formula & space group & system & functional & remark & migration barrier for interstitial Cu along the easiest path [eV] \\
\hline
Ba$_{3}$TiO$_{5}$ & I4/mcm, tetragonal & - & r2SCAN (on a learned potential's structures, which DFT didn't relax again where its forces were small, with any size correction from that potential's own relaxations) & here with no correction for the supercell's size & 0.513 \\
Sm$_{3}$AlO$_{6}$ & R$\bar{3}$, rhombohedral & - & r2SCAN (on a learned potential's structures, which DFT didn't relax again where its forces were small, with any size correction from that potential's own relaxations) & - & 1.513 \\
alumotantite (AlTaO$_{4}$) & - & - & r2SCAN (on a learned potential's structures, which DFT didn't relax again where its forces were small, with any size correction from that potential's own relaxations) & - & 1.146 \\
Ti$_{8}$O$_{13}$ & R$\bar{3}$, rhombohedral & - & r2SCAN (on a learned potential's structures, which DFT didn't relax again where its forces were small, with any size correction from that potential's own relaxations) & here with no correction for the supercell's size & 0.716 \\
ZrMoN2 & P63/mmc & ion: Cu, by: interstitial, directions: 1 & r2SCAN (on a learned potential's structures, which DFT didn't relax again where its forces were small, with any size correction from that potential's own relaxations) & - & 1.212 \\
PbZrO$_{3}$ & Pbam, orthorhombic & - & r2SCAN (on a learned potential's structures, which DFT didn't relax again where its forces were small, with any size correction from that potential's own relaxations) & here with no correction for the supercell's size & 1.474 \\
perovskite TbRhO$_{3}$ & - & - & r2SCAN (on a learned potential's structures, which DFT didn't relax again where its forces were small, with any size correction from that potential's own relaxations) & - & 0.696 \\
V$_{6}$O$_{13}$ & C2/m, monoclinic & - & r2SCAN+U (on a learned potential's structures, which DFT didn't relax again where its forces were small, with any size correction from that potential's own relaxations) & here with no correction for the supercell's size & 0.317 \\